Computed values

r2SCAN+rVV10 predicts that a surface O atom (bonded to Ge, and to Si of the adsorbate; 0.1 Å above the adsorbate-free surface's top heavy atom) beside the adsorbed product of the step O-H* + SiCl4 → O-SiCl3* + HCl on (OH + H)/Ge(100)-(2×1) (one pair per dimer, all OH on one side of the row) (at a coverage of 0.78/nm²) (remark: the product may have lower forms) has a d_O-Ge of 1.83 Å and an oxygen–silicon bond distance to the adsorbate of 1.59 Å.
HSE06 ΔSCF on r2SCAN+rVV10 geometries gives an O atom (bonded to C, and to Zn of the surface; accepting an H bond from O) of intact adsorbed hexafluoroacetylacetone (enol) on fluorinated wurtzite ZnO(10-10), with 11.9 F per nm² (coverage 0.75 per nm²) (remark: its lab check passed, but had no case like this; the surface is metastable, as it has a lower form; at best metastable, as a reacted form is lower; a bond of the surface opens; less sure, as electrons probably drifted into a level that the hole pulls down) a BE(O 1s) relative to E_vac of the surface prior to adsorption (single-line experimental calibration) of 539.52 eV and an O 1s BE shift from the substrate signal of 2.28 eV.
HSE06 gives a Si atom (bonded to 3 N at 1.72 to 1.79 Å; 2.1 Å from the defect's centre; 3.2 Å into the amorphous Si3N4 from the other interface) at an N vacancy (charge 0; spin moment 1 μB; 4.3 Å into the amorphous Si3N4 from the interface) in a stack of Si(001)–Si3N4 interface (remark: one small model of the interface) an IAO partial charge on Si in the ground state of 1.06 e.
r2SCAN ΔSCF gives a metal with a share of the trapped electrons at an O vacancy holding one H (charge -1; with two electrons trapped on metals) in amorphous indium gallium oxide with an atomic In:Ga ratio of 3:1 (remark: not checked against measurements; a learned potential made the glass; without the cell's charged background, about 0.2 eV higher per unit of positive charge; most sites may ionize in a larger cell; some sites aren't minima in HSE06; some sites include a lasting rearrangement of the glass; most sites are probably less stable than at charge +1) a ΔE_B(In 3d) relative to the In average in the defect-free film (mean of the 3 sites coordinated to 3 O) of -0.37 eV, a ΔE_B(In 3d) relative to the In average in the defect-free film (mean of the 14 sites coordinated to 4 O) of -0.53 eV and a ΔE_B(In 3d) relative to the In average in the defect-free film (mean of the 6 sites coordinated to 5 O) of -0.42 eV.
LDA gives rock-salt Al0.75Sc0.25N co-doped with 4.17 at.% Zn and 4.17 at.% Si (cation basis) (no applied stress, one SQS realization with cell contents Al32Sc12Si2Zn2N48) (remark: not checked against measurements) a cell length a of 4.139 Å.
r2SCAN gives tungsten diffusing by the vacancy mechanism in Pd2Si in P-62m (substituting for Pd, as a complex with a vacant Pd site) a QTAIM charge of W in the ground-state configuration of 0.61 e, a magnetic moment of the tungsten atom in the minimum-energy configuration of 0 Bohr magnetons, a ΔV_rel (ground state) of -5.4 Å³, a shortest W-Si distance in the lowest-energy state of 2.55 Å and a shortest W-Pd distance in the lowest-energy state of 2.81 Å.
HSE06 gives N on O's site near the interface of amorphous Al2O3 on amorphous InGaZn4O7 (2.2 Å into the amorphous InGaZn4O7 from interface 1, at a site bonded to 4 Zn) (remark: one site in one model; this method missed its lab check) an isotropic 14N hyperfine splitting constant of the atom bearing the most spin density, in the +1 charge state of 20.4 MHz.
r2SCAN on HSE06 geometries gives Be(Ga)-Al(Ga) in β-Ga2O3 in C2/m (charge 0, spin 1/2, on the Ga site with 4 O at a mean 1.84 Å and the Ga site with 6 O at a mean 2.00 Å, about C1 symmetry, nucleus: Ga with 6 O at 1.92 to 2.08 Å, 2.08 Å from the atom with the most spin, the lower in isotropic coupling's size of 2 such) a ⁶⁹Ga nuclear quadrupole coupling eQV_zz/h of 18.4 MHz and an atomic spin population (Voronoi partitioning) of -0.007 electrons.
r2SCAN+rVV10 predicts that the band of the symmetric Si-H stretch of SiH3 bonded to Si (2 modes per cell) at the reacting site after the step Si2H6(g) → SiH3* + SiH3* (at two neighbouring top atoms (bare Si and bare Si)) on otherwise H-saturated Si(111) surface (in-plane cell area of 1.2 nm²) (remark: the product may have lower forms) has an average interatomic distance in the bonds that stretch of 1.485 Å and a Cartesian interatomic force constant along the bond of 16.6 eV/Å².
r2SCAN gives a Ga atom (bonded to 4 O; 3.27 Å from the defect) at an O vacancy holding one H (charge -1; as H on metal; the missing O was bonded to 3 In and 1 Ga; nearest metals In at 1.9 Å, Ga at 2.1 Å, In at 2.1 Å, In at 2.6 Å and In at 3.3 Å) in amorphous indium gallium oxide with an atomic In:Ga ratio of 2:1 (remark: such values missed their lab check; a learned potential made the glass; the structure isn't a minimum in HSE06; it may ionize in a larger cell; metals trap two of the electrons, and in HSE06 such forms are almost never as stable as charge +1) a quadrupole interaction constant C_Q of the ⁷¹Ga nucleus of 15.5 MHz and an electric field gradient asymmetry parameter of 0.44.
r2SCAN+rVV10//rev-vdW-DF2 gives HCO on Ru(0001) + 1.9 chd/nm² precoverage (1.59 nm² cell, chd: 1,3-cyclohexadiene) (remark: the same calculation in rev-vdW-DF2 missed its lab check on clean surfaces; an adsorbed state may be short-lived; the clean surface's cell may differ in width) an E_ads − E_ads(clean surface), positive if weaker of 0.01 eV.
PBEsol ΔSCF on r2SCAN geometries predicts that Ge on Al's site next to Hf on Al's site in wurtzite AlN in P63mc (charge 0, atom: Ge with 3 N at 1.97 to 1.98 Å, part of the defect) (remark: such values missed their lab check) has a Ge 2p BE shift referenced to the germanium-on-aluminum defect with charge +1 of -1.71 eV.
r2SCAN ΔSCF gives an O atom (bonded to 1 Al at 1.84 Å, 2 Zr at 2.12 to 2.29 Å and 1 W at 2.31 Å; bonded to the added Al; 1.4 Å outside the electrode's outer plane that the polarization points towards) at Al on W's site (0.6 Å outside the electrode's outer plane that the polarization points towards) in a stack of W(001)/orthorhombic Hf0.5Zr0.5O2/W(001) stack with 6.0 extra O atoms per nm² (remark: atoms' shifts narrowly missed their lab check; one small model of the interface; the stack has a lower, rebuilt form) an O 1s BE shift vs. the same atom without the defect of -0.33 eV.
PBEsol ΔSCF on r2SCAN+rVV10 geometries gives a surface Hf atom (bonded to 5 O and N, and to O of the adsorbate; 1.2 Å below the adsorbate-free surface's top heavy atom) beside intact adsorbed CO2 on aminated m-HfO2(001) with 3.8 bridging NH2/nm² and 3.8 bridging OH/nm² (at a coverage of 0.95/nm²) (remark: its lab check passed, but had no case like this; the surface is metastable, as it has a lower form; at best metastable, as a reacted form is lower; less sure for a transition metal in a compound) a Hf 4f7/2 BE shift from the substrate signal of 0.04 eV.
ωB97M-V//r2SCAN+rVV10 predicts that the reaction CH3* + H* → CH4(g) (recombinative desorption) at two bonded surface atoms (In-CH3 and N-H) on otherwise uncovered (10-10) surface of GaN (A = 1.32 nm² per surface cell) (remark: not checked against measurements) has a reaction energy to the separated products of 2.08 eV, an energy of reaction to the adsorbed products (desorption not included) of 1.74 eV and a product desorption energy of 0.34 eV.
r2SCAN+rVV10 gives a HfSSe monolayer (Se-Hf-S from the bottom) on HfSe2, the upper layer displaced by 5/12 of the long diagonal of the cell relative to AbC CaB stacking (site labels read bottom to top with capitals for anions, layers strained to one common lattice, AbC AbC stacking at 1/3) (remark: not checked against measurements) a relative energy with respect to AbC AbC stacking of 12.14 meV per unit cell, a spacing of the atomic planes bounding the van der Waals gap of 3.195 Å and a potential step ΔV (upper minus lower vacuum) of 67.7 mV.